| Compound | Space group | System | Method | Remark | Result | observed |
|---|---|---|---|---|---|---|
| Ti2Bi5S12 | C2/m | - | DFT-PBEsol | - | volume per atom 23.5 Å³ per atom | - |
| GaAl3N4 | Amm2 | under biaxial strain of -1.5% in the (001) plane, other dimensions fixed | DFT-r2SCAN | - | E_strain 7.568 meV/atom; average in-plane stress (tensile positive) -7.439 GPa | - |
| Al3SiCN3 | Pm | - | SCAN+rVV10 | - | volume per atom 10.3 Å³ per atom | - |
| ZnO | - | under +4.5% shear between [0001] and [11-20] | DFT-r2SCAN | - | lattice thermal conductivity at 300 K, averaged over x, y and z 45.62 W/m-K; in-plane (⊥ c) lattice thermal conductivity at 300 K 43.92 W/m-K; c-axis component of the lattice thermal conductivity tensor at 300 K 49.02 W/m-K; average lattice thermal conductivity of the isotopically pure crystal at 300 K 50.64 W/m-K | unstrained ZnO (P63mc): thermal conductivity 54 W/(m K) (single crystal, along c, 300 K); unstrained ZnO (wurtzite, P63mc): thermal conductivity 60 W/(m K) (300 K), thermal conductivity 60 W/(m K) (in the basal plane) |
| CaPbMo2O8 | I-4 | - | DFT-PBEsol | - | longitudinal sound velocity v_l (polycrystalline) 4.547 km/s; transverse acoustic velocity v_T in polycrystalline form 2.322 km/s; Θ_D (elastic) 323.1 K | - |
| Hf4N2AsSb | P-6m2 | - | DFT (LDA) | - | calculated E_g 0.00 eV | - |
| Al3GaSb2Bi2 | Fmm2 | -3% uniaxial strain along [010] | DFT-HSE06 | - | lowest q = 0 optical phonon frequency ν_opt (minus sign if imaginary) 53.24 cm^-1 | - |
| Li2HgI4 | I-42m | at 0.5 GPa | DFT-r2SCAN | without LO-TO splitting | highest Γ-point phonon frequency 303 cm^-1 | - |
| LiRu2Si | Fm-3m | - | DFT-r2SCAN | - | volume per atom 12.0 Å³ per atom | - |
| BaSrCu | I4mm | - | DFT-PBEsol | - | resistivity ρ at 300 K 46.4 μΩ-cm | - |
| Sr2AlNbO6 | P4/mmm | - | DFT-PBEsol | - | lowest q = 0 optical phonon frequency ν_opt (minus sign if imaginary) -54.73 cm^-1 | - |
| Sb4Se4BrCl3 | P3m1 | - | rVV10 | without LO-TO splitting | highest Γ-point phonon frequency 207 cm^-1 | - |